Calculated properties

According to scalar-relativistic r2SCAN, the isolated neutral Kr–Os diatomic system (lowest electronic state found, spin-unrestricted) has a mean-square total spin ⟨S²⟩ at a distance of 0.35 Å of 2.05, a mean-square total spin ⟨S²⟩ at a distance of 0.4 Å of 0.00, a mean-square total spin ⟨S²⟩ at a distance of 0.45 Å of 0.00, a mean-square total spin ⟨S²⟩ at a distance of 0.5 Å of 0.00, a mean-square total spin ⟨S²⟩ at a distance of 0.6 Å of 0.00 and a mean-square total spin ⟨S²⟩ at a distance of 0.7 Å of 0.00.

At the optB86b-vdW level, few-layer WS2 (5 layers, stacking order AbA-BcB-AbA-BaB-AcA) (sites lettered from the bottom, anions in capitals) (remark: not checked against measurements) shows a vacuum-aligned VBM (upper-side vacuum) of -5.368 eV and an energy of the conduction band bottom with the top-side vacuum level set to zero of -4.267 eV.

At the optB88-vdW//rev-vdW-DF2 level, HI adsorbate on NbSi2(10-12), Si-terminated (remark: the same calculation in rev-vdW-DF2 missed its lab check on binding energies) shows a harmonic free energy of adsorption at 10 Pa and 200 °C of 0.70 eV, a harmonic free energy of adsorption at 10 Pa and 300 °C of 0.92 eV and a harmonic free energy of adsorption at 10 Pa and 400 °C of 1.13 eV.

According to rev-vdW-DF2, the (201) surface of HfSi (Pnma) (outer planes as cut: Hf/Hf/HfSi/Si at depths of 0.0/0.1/0.7/1.4 Å, axes: 6.9 × 3.8 × 5.2 Å) (remark: not checked against measurements) has an E_surf (at mid-range chemical potentials) of 2.73 J/m^2, an E_surf (Si-poor limit) of 2.59 J/m^2 and an E_surf (Si-rich limit) of 2.86 J/m^2.

According to PBEsol, Si impurity at the hcp Ru (11-21)[1-100] symmetric tilt GB (1.19 solute atoms per nm²) (remark: the same calculation in r2SCAN missed its lab check) has a solute segregation energy from its most stable site in bulk Ru to the most favourable segregation site (negative for exothermic segregation) of -0.77 eV.

According to r2SCAN ΔSCF, an O atom (of a hydroxyl; neighbours Zn at 1.99 Å (which has 4 O), Zn at 2.05 Å (4 O), In at 2.50 Å (4 O); H at 0.974 Å; 0.97 Å from the defect) at interstitial H (charge -1; as a hydroxyl; nearest metals Zn at 2.5 Å, Zn at 2.5 Å, In at 2.6 Å, Ga at 2.7 Å and Ga at 2.9 Å) in amorphous InGaZnO4 of low density (5.53 g/cm³) (remark: a learned potential made the glass; metals trap two of the electrons, and in HSE06 such forms are almost never as stable as charge +1; without the cell's charged background, about 0.2 eV higher per unit of positive charge) has an O 1s core-level binding energy shift relative to the O average in the defect-free film of 0.39 eV.

At the rev-vdW-DF2 level, AlMe2(OiPr) adsorbed on bare RuAl(110) (coverage 1.00 per nm², reacted: split into AlC4H10O (on Al and Ru) and CH3 (on Ru), 1 Al-C bond opened) (remark: the same calculation in r2SCAN+rVV10 missed its lab check; counts from the monomer, though the vapour can be largely dimers; other products may be lower) shows a reactive adsorption energy E_ads vs. gas-phase adsorbate (more negative = stronger binding) of -2.69 eV.

At the r2SCAN+rVV10//rev-vdW-DF2 level, Rh(CH3)(PF3)2 adsorbed on Al/Rh-terminated RhAl(110) (remark: the same calculation in rev-vdW-DF2 missed its lab check) shows a formation energy with Rh(s), CH4(g), HF(g), PH3(g) and H2(g) as reference species of -4.85 eV.

At the rev-vdW-DF2 on r2SCAN+rVV10 geometries level, the reaction Si-O + HCl → Si-Cl + H-O of one molecule with one Si-O bond in Si27C18O45H54 supercell representing low-k OSG (SiCOH) with 2 terminal methyls per 3 Si (at one 1.62 Å bond picked as typical, with the attacked Si bonded to 3 O and 1 C, and the leaving O to 2 Si at an angle of 150° to the bond) (remark: the same calculation in r2SCAN+rVV10 missed its lab check on reaction energies; the glass is a bond-switching model) shows a reaction energy ΔE referenced to the isolated molecule and the bare glass, negative if favorable of 0.54 eV.

At the rev-vdW-DF2 level, AlH2F on Al-terminated γ-TiAl(110) (remark: this method missed its lab check on binding energies; a bond is so stretched that an adsorbate may be little more than its pieces) shows a harmonic free energy of adsorption at 10 Pa and 200 °C of -0.71 eV, a harmonic free energy of adsorption at 10 Pa and 300 °C of -0.46 eV and a harmonic free energy of adsorption at 10 Pa and 400 °C of -0.20 eV.

At the harmonic transition-state theory on RPBE//rev-vdW-DF2 level, OC(O)CFO(a) → CFC(O)O(a) + O(a) on the Cu(111) facet shows a log10 of the forward rate coefficient in s⁻¹ at 200 °C of -19.1, a log10 of the forward rate coefficient in s⁻¹ at 300 °C of -13.8, a log10 of the forward rate coefficient in s⁻¹ at 400 °C of -10.0 and a base-10 logarithm of the per-site reverse rate constant in s⁻¹ at 300 °C and unit coverages of 7.8.

According to r2SCAN+rVV10, the reaction Si-H + H2O → Si-OH + H2 of one molecule with one Si-H bond in hydrogenated amorphous silicon carbonitride (SiCN:H) with 39% H (modelled as Si36N22C28H54) (at one 1.49 Å bond picked for a low transition state, with the attacked Si bonded to 1 H, 2 N and 1 C, and the leaving H to 1 Si) (remark: this method missed its lab check on reaction energies; the glass is a bond-switching model) has a reaction energy (relative to the gas-phase molecule and pristine glass, by-product in the gas phase, negative if exothermic) of -1.18 eV.

According to rev-vdW-DF2, an ordered monolayer of the thiol C12H10S (R-SH → RS* + ½ H2, R = biphenyl-4-yl) on clean Ag(111) (3.47 molecules per nm², 1 per cell) (remark: not checked against measurements; without the metal adatoms that real thiolates bind) has a monolayer formation energy per molecule from the uncoated substrate and the vapor (negative values favorable) of -1.40 eV and a reaction energy per unit area relative to the uncoated surface and gas-phase molecules (negative = favorable) of -4.9 eV/nm².

According to PBEsol, the band of the rock of CH3 bonded to N (mixed with the Hf-N stretch of N bonded to two C and Hf; the 4th highest in wavenumber of 4 such; one mode per cell) at the reacting site after the step N-H* + HfCp(NMe2)3 → N-Hf(C5H5)(NMe2)2* + HNMe2 on β-Si3N4(0001) with 6.0 NH2 and 6.0 NH per nm² (1.5 nm² cell) (remark: not checked against measurements; the product may have lower forms; less sure, as it couples to atoms that were held; rough, from few k-points) has an IR intensity per cell summed over both in-plane directions of 10 km/mol.

According to rev-vdW-DF2//r2SCAN+rVV10, the etch step *GaF + HF(g) → *GaF-F + H (on 1 N) (HF splitting its H-F bond) on GaN(0001), with three F for every four top Ga atoms (at a site where one N atom starts bonded to Ga at 1.95, Ga at 1.95, Ga at 1.95, Ga at 1.97 Å, 1.05 nm² cell) (remark: not checked against measurements; a higher saddle may lie on the way; a lower path may exist; the polar slab has an unscreened field; the saddle covers only a later part of the step) has an intrinsic activation energy (relative to the adsorbed reactant) of 1.39 eV and a TS energy relative to separated reactants of 0.35 eV.

At the DD-PBE0 on HSE06 geometries level, a Ti dopant on a Hf site in monoclinic HZO (HfZrO4) (Pc) (polar orthorhombic phase, Hf and Zr in alternate (001) planes, charge -2, spin 1, about C1 symmetry, nucleus: Ti with 7 O at 2.15 to 2.41 Å, part of the defect and with the most spin) (remark: transition-metal guests' couplings missed their lab check; much of the isotropic part may be the PAW potential's error; the orbital term is left out, and may be large) shows an isotropic part of the ⁴⁷Ti hyperfine tensor of 39.5 MHz.

At the r2SCAN+rVV10 on rev-vdW-DF2 geometries level, an ordered monolayer of the phosphonic acid C12H27O3P (R-PO(OH)2 → RPO3H* + ½ H2, R = dodecyl) on clean Au(111) (4.58 molecules per nm², 1 per cell) (remark: not checked against measurements; without the herringbone reconstruction) shows a monolayer formation energy per molecule from the uncoated substrate and the vapor (negative values favorable) of -1.56 eV and a work function of the bare surface of 5.25 eV.

According to r2SCAN+rVV10, P42/nmc tetragonal HfO2, Sr on 6.25% of cation sites, compensating O vacancies on 3.12% of O sites (clamped to the polar phase's (111) plane at 0% biaxial strain, in its own lowest orientation, one quasi-random Hf30Sr2O62 cell) (remark: the tetragonal cell is distorted, and is tetragonal only on average) has a Sr effective coordination number of 7.4, a mean bond distance of Sr to its bonded neighbours of 2.497 Å, a Hf effective coordination number of 6.7, a mean bond distance of Hf to its bonded neighbours of 2.135 Å, an O effective coordination number of 3.4 and a mean bond distance of O to its bonded neighbours of 2.142 Å.

According to r2SCAN molecular dynamics, the recoil ejection of SiF2 from the surface of α-quartz SiO2(0001) with 9.7 geminal silanols per nm², then modified (OH replaced by F: 6.3 per nm²) (kick along the outward normal to the group SiF2 as a whole, which has 2 Si-O bonds to the surface and whose Si lies 1.28 Å below the highest atom, 1.44 nm² cell at 0 K, one trajectory after a recoil of 17.77 eV) (remark: may be off, as the trajectory didn't conserve energy well) has a maximum slab-atom displacement d_max as the SiF2O clears the surface of 1.64 Å.

According to RPBE//rev-vdW-DF2, AlClI2(a) → AlClI(a) + I(a) on the Al-terminated (110) face of Al3Ti has a forward barrier Ea,fwd, referenced to the adsorbed reactant of 0.05 eV and a transition-state energy relative to the gas-phase reactant of -1.27 eV.

At the r2SCAN level, a single Ir adatom on the Si-terminated surface of the MnP-type IrSi(011) slab (ideal cut, lowest-energy termination) (remark: this method missed its lab check on pure metals' adatoms; the perfect crystal would probably distort at 0 K; uses lower magnetic states in which it wasn't relaxed; the crystal distorts easily, so it may depend on the cell; may not be converged with the cell's size) shows a diffusion activation energy normal to [100], including the defect formation energy, for the stoichiometric crystal at 300 °C of 2.54 eV.

According to rev-vdW-DF2//r2SCAN+rVV10, MoCl5 adsorbed on a full inhibitor layer of hexafluoroacetylacetone (enol) (bound by Hhfac → C5HO2F6* + ½ H2; 2.8 per nm²), less one molecule per cell, on clean TiN(100) (1.78 nm² cell) (remark: not checked against measurements; its electronic state is in doubt) has a molecular E_ads, negative for exothermic adsorption of -3.84 eV.

At the ωB97M-V//r2SCAN+rVV10 level, a full inhibitor layer of pinacolborane (bound by HBpin + H* → BC6H12O2* + H2) on amorphous HfO2 with 6.7 OH/nm² (1.19 nm² cell, 3.3 molecules per nm²) (remark: r2SCAN+rVV10 missed its lab check on layers' densities and losses; one patch of a glass that a learned potential made; sensitive to the site; the full layer is bonded otherwise than a lone molecule) shows an average reaction energy per molecule of -1.58 eV and a reaction energy for refilling the vacancy left by the most weakly bound molecule of -1.25 eV.

According to PBEsol, the band of the antisymmetric deformation of CH3 bonded to Si (6 modes per cell) at the reacting site after the step O-H* + SiMe3(NMe2) → O-SiMe3* + HNMe2 on hydroxylated monoclinic ZrO2(-111), with 4.5 bridging OH per nm² (1.3 nm² cell) (remark: not checked against measurements; the product may have lower forms) has an infrared band strength per cell for out-of-plane polarisation of 7.7 km/mol.

According to ωB97M-V/SMD//B3LYP-D4 with no outer waters, aqueous [MoO2(C6H6O7)(OH)]⁻ (distorted octahedral, singlet, ligand bound by 1 alcohol O and 2 carboxyl O, protonated at carboxyl O ×2; ligand, in any protonation state: citrate) has a highest occupied orbital eigenvalue εH of -10.112 eV, an energy of the lowest unoccupied molecular orbital (which may be diffuse) of 0.318 eV, an implicit solvation energy of -268.1 kJ/mol and a molecular dipole moment referenced to the center of mass of 6.92 D.

According to LAK with a full core hole on r2SCAN geometries, an O atom (neighbours Ga at 1.87 Å (which has 4 O), Ga at 1.89 Å (5 O), In at 2.02 Å (5 O)) in non-crystalline In-Ga oxide of metal composition In:Ga = 1:1 (defect-free, quenched sample 3, 1 eV broadening, energy scale calibrated to ZnO's measured peak) (remark: such values missed their lab check; a learned potential made the glass) has a photon energy of the 5th of 5 absorption maxima at the oxygen K edge of 547.1 eV.

According to B2GP-PLYP-D3(BJ)//ωB97X-D3(BJ), the gas-phase dissociative electron attachment e⁻ + OiPr → Me2CO + H⁻ (parent molecule: isopropoxyl radical) (remark: not checked against measurements) has a thermochemical onset at 0 K of -0.14 eV.

According to DD-RSH-CAM, an Ag dopant on an Al site in monoclinic InAl7N8 (Cm) (an ordered alloy, on the 2a site with 4 N neighbours at a mean 1.91 Å) (remark: this charge state isn't settled) has a nearest-neighbour Ag–N distance, charge state -1 of 2.17 Å, a silver displacement from the lattice site in the -1 charge state of 0.01 Å, a nearest-neighbour Ag–N distance, charge state -2 of 2.27 Å and a silver displacement from the lattice site in the -2 charge state of 0.11 Å.

At the optB88-vdW//rev-vdW-DF2 level, the reaction C2H2* → 2 CH* on Rh(111) precovered with 4.0 C per nm² (1.01 nm² cell) (remark: the same calculation in rev-vdW-DF2 missed its lab check on clean surfaces' barriers; the barrier may be far too high, as the top wasn't joined to the reactant; any barrier to entering the layer is left out; no saddle, as the path falls straight to the products) shows an Ea,app along the proposed path (gas-phase reactant as reference) of -1.64 eV.

At the r2SCAN+rVV10 level, the band of the Si-H stretch of SiH bonded to three Si (one mode per cell) at the reacting site after the step GeH4(g) → GeH3* + H* (at the two atoms of one dimer (bare Si and bare Si)) on clean Si(001)-2×1 (2.4 nm² cell) (remark: not checked against measurements; this method's intensities are noisy on Si and Ge, and weak ones by twofold or more; the product may have lower forms) shows an infrared band strength per cell for out-of-plane polarisation of 8.8 km/mol.

At the B2GP-PLYP-D3(BJ)//ωB97X-D3(BJ) level, the gas-phase dissociation iBu → CH3CH(CH)CH3 + H (parent molecule: isobutyl radical) (remark: not checked against measurements) shows a bond cleavage energy at 0 K of 4.54 eV.

According to scalar-relativistic CCSD(T), the isolated neutral Ca–Mn diatomic system (lowest electronic state found, relative to the separate atoms) (remark: not checked against measurements) has an interaction energy at a separation of 1.2 Å of 28.78 eV, an interaction energy at a separation of 1.3 Å of 19.13 eV, an interaction energy at a separation of 1.4 Å of 13.08 eV, an interaction energy at a separation of 1.5 Å of 9.019 eV and an interaction energy at a separation of 1.6 Å of 6.509 eV.